Simulation summary

GeS<sub>2</sub> glass, one Xe atom, single-cell bottleneck, center-to-nearest-atom distance 2.1 Å in the pristine glass, closest approach 3.35 Å between Xe and S by PBE0-D3(BJ) on r2SCAN+rVV10 geometries (remark: not checked against measurements; a learned potential made the glass; bonds of the glass change; the top is approximate, as no saddle converged) => permeation activation energy E<sub>P</sub> (maximum along the most favorable pathway through the glass, measured from the free gas) 0.74 eV, activation energy for diffusion, from the most stable site to the top of the easiest path through the glass 1.01 eV
amorphous SiO_x (x = 1.5) in a supercell of composition Si<sub>44</sub>O<sub>66</sub>, one triplet O2 molecule by r2SCAN+rVV10 (remark: not checked against measurements; the glass is a bond-switching model; the search can miss sites where the gas takes an electron or reacts) => activation energy for permeation, from the gas phase to the top of the easiest path through the glass (median of 5 cells) 0.59 eV, activation energy for permeation with ZPE correction (peak of the most favourable route through the glass, measured from the free gas, median across 5 cells) 0.63 eV, median diffusion activation energy E<sub>D</sub> (5 cells, maximum along the most favourable pathway through the glass, measured from the most stable site) 0.90 eV, activation energy for diffusion with ZPE correction (peak of the most favourable route through the glass, measured from the lowest-energy site, median across 5 cells) 0.93 eV
amorphous SiO2 of ordinary density, built by bond switching, one Xe atom, at one cell's bottleneck, in a ring of 7 Si and 7 O atoms, centred 2.19 Å from the nearest atom of the undisturbed glass, closest contact Xe to O 2.77 Å by rev-vdW-DF2 on r2SCAN+rVV10 geometries (remark: not checked against measurements; the glass is a bond-switching model) => permeation activation energy E<sub>P</sub> (maximum along the most favorable pathway through the glass, measured from the free gas) 3.22 eV, activation energy for diffusion, from the most stable site to the top of the easiest path through the glass 3.51 eV
La<sub>2</sub>Si<sub>2</sub>O<sub>7</sub> glass, one triplet O2 molecule, diffusion bottleneck in a single cell, its center 1.75 Å from the closest atom of the guest-free glass, closest contact d(O···O) = 2.45 Å by PBE0-D3(BJ) on r2SCAN+rVV10 geometries (remark: not checked against measurements; a learned potential made the glass; bonds of the glass change; the search can miss sites where the gas takes an electron or reacts; the barrier is only a lower bound for its path; a lower path may be missing) => permeation activation energy E<sub>P</sub> (maximum along the most favorable pathway through the glass, measured from the free gas) 1.83 eV, activation energy for diffusion, from the most stable site to the top of the easiest path through the glass 1.88 eV
TiSi<sub>2</sub>O<sub>6</sub> glass, one Kr atom, at one cell's bottleneck, in a ring of 4 Ti, 4 Si and 8 O atoms, centred 1.81 Å from the nearest atom of the undisturbed glass, closest contact Kr to O 2.78 Å by r2SCAN on r2SCAN+rVV10 geometries (remark: not checked against measurements; a learned potential made the glass; bonds of the glass change) => permeation activation energy E<sub>P</sub> (maximum along the most favorable pathway through the glass, measured from the free gas) 2.31 eV, activation energy for diffusion, from the most stable site to the top of the easiest path through the glass 2.35 eV
GeSe<sub>2</sub> glass, one triplet O2 molecule, single-cell bottleneck, center-to-nearest-atom distance 2.06 Å in the pristine glass, closest approach 2.94 Å between O and Se by r2SCAN on r2SCAN+rVV10 geometries (remark: not checked against measurements; a learned potential made the glass; the search can miss sites where the gas takes an electron or reacts) => permeation activation energy E<sub>P</sub> (maximum along the most favorable pathway through the glass, measured from the free gas) 0.65 eV, activation energy for diffusion, from the most stable site to the top of the easiest path through the glass 0.68 eV
amorphous TiO2, one N2 molecule, at one cell's bottleneck, in a ring of 7 Ti and 7 O atoms, centred 0.75 Å from the nearest atom of the undisturbed glass, closest contact N to O 2.07 Å by PBE0-D3(BJ) on r2SCAN+rVV10 geometries (remark: not checked against measurements; a learned potential made the glass; bonds of the glass change; a lower path may be missing) => permeation activation energy E<sub>P</sub> (maximum along the most favorable pathway through the glass, measured from the free gas) 4.01 eV, activation energy for diffusion, from the most stable site to the top of the easiest path through the glass 2.79 eV
porous OSG (SiCOH) with CH3/Si = 2/3 (Si<sub>27</sub>C<sub>18</sub>O<sub>45</sub>H<sub>54</sub> cell), one NO molecule by r2SCAN on r2SCAN+rVV10 geometries (remark: not checked against measurements; the glass is a bond-switching model; the search can miss sites where the gas takes an electron or reacts; in some cells the top is approximate, as no saddle converged, or a lower path may be missing) => activation energy for permeation, from the gas phase to the top of the easiest path through the glass (median of 5 cells) -0.04 eV, median diffusion activation energy E<sub>D</sub> (5 cells, maximum along the most favourable pathway through the glass, measured from the most stable site) 0.06 eV
As<sub>2</sub>Se<sub>3</sub> glass, one H2 molecule, single-cell bottleneck, center-to-nearest-atom distance 2.31 Å in the pristine glass, closest approach 2.45 Å between H and Se by PBE0-D3(BJ) on r2SCAN+rVV10 geometries (remark: not checked against measurements; a learned potential made the glass; a lower path may be missing) => permeation activation energy E<sub>P</sub> (maximum along the most favorable pathway through the glass, measured from the free gas) 0.40 eV, activation energy for diffusion, from the most stable site to the top of the easiest path through the glass 0.53 eV
Sc<sub>2</sub>O<sub>3</sub> glass, one Ar atom, at one cell's bottleneck, in a ring of 4 Sc and 4 O atoms, centred 1.15 Å from the nearest atom of the undisturbed glass, closest contact Ar to O 2.44 Å by PBE0-D3(BJ) on r2SCAN+rVV10 geometries (remark: not checked against measurements; a learned potential made the glass; bonds of the glass change; a lower path may be missing) => permeation activation energy E<sub>P</sub> (maximum along the most favorable pathway through the glass, measured from the free gas) 4.39 eV, activation energy for diffusion, from the most stable site to the top of the easiest path through the glass 3.18 eV
LaAlO<sub>3</sub> glass, one Ne atom, at one cell's bottleneck, in a ring of 2 Al, 2 La and 4 O atoms, centred 1.15 Å from the nearest atom of the undisturbed glass, closest contact Ne to O 2.33 Å by PBE0-D3(BJ) on r2SCAN+rVV10 geometries (remark: not checked against measurements; a learned potential made the glass; bonds of the glass change; the top is approximate, as no saddle converged) => permeation activation energy E<sub>P</sub> (maximum along the most favorable pathway through the glass, measured from the free gas) 2.00 eV, activation energy for diffusion, from the most stable site to the top of the easiest path through the glass 1.50 eV
Si-rich a-SiN:H with 13 at.% H (Si<sub>52</sub>N<sub>56</sub>H<sub>16</sub> model), one NH3 molecule, diffusion bottleneck in a single cell, its center 1.57 Å from the closest atom of the guest-free glass, closest contact d(H···H) = 1.31 Å by r2SCAN on r2SCAN+rVV10 geometries (remark: not checked against measurements; the glass is a bond-switching model; bonds of the glass change; for the intact gas, which may also react with the glass; the gas only turns or shifts at the saddle; a lower path may be missing) => permeation activation energy E<sub>P</sub> (maximum along the most favorable pathway through the glass, measured from the free gas) 3.47 eV, activation energy for diffusion, from the most stable site to the top of the easiest path through the glass 4.14 eV
GeSe glass, one H2O molecule, single-cell bottleneck, center-to-nearest-atom distance 2.62 Å in the pristine glass, closest approach 2.33 Å between H and Se by r2SCAN+rVV10 (remark: not checked against measurements; a learned potential made the glass) => permeation activation energy E<sub>P</sub> (maximum along the most favorable pathway through the glass, measured from the free gas) 0.03 eV, activation energy for diffusion, from the most stable site to the top of the easiest path through the glass 0.70 eV, ZPE correction to the activation energy of permeation 0.06 eV
amorphous Ta3N5, one He atom, at one cell's bottleneck, in a ring of 4 Ta and 4 N atoms, centred 1.66 Å from the nearest atom of the undisturbed glass, closest contact He to N 1.94 Å by rev-vdW-DF2 on r2SCAN+rVV10 geometries (remark: not checked against measurements; a learned potential made the glass) => permeation activation energy E<sub>P</sub> (maximum along the most favorable pathway through the glass, measured from the free gas) 1.97 eV
CaMgSi<sub>2</sub>O<sub>6</sub> glass, one H2 molecule by PBE0-D3(BJ) on r2SCAN+rVV10 geometries (remark: not checked against measurements; a learned potential made the glass; in some cells a lower path may be missing, or one of the path's saddles is unconfirmed, so the barrier may be too low) => activation energy for permeation, from the gas phase to the top of the easiest path through the glass (median of 5 cells) 0.84 eV, median diffusion activation energy E<sub>D</sub> (5 cells, maximum along the most favourable pathway through the glass, measured from the most stable site) 0.95 eV
Si<sub>28</sub>B<sub>6</sub>P<sub>4</sub>O<sub>75</sub> glass (a borophosphosilicate with Si, B and P in the atomic proportions 14:3:2), one N2 molecule, at one cell's bottleneck, in a ring of 5 Si, 3 B, 2 P and 10 O atoms, centred 1.99 Å from the nearest atom of the undisturbed glass, closest contact N to B 2.56 Å by rev-vdW-DF2 on r2SCAN+rVV10 geometries (remark: not checked against measurements; the glass is a bond-switching model) => permeation activation energy E<sub>P</sub> (maximum along the most favorable pathway through the glass, measured from the free gas) 1.14 eV, activation energy for diffusion, from the most stable site to the top of the easiest path through the glass 1.32 eV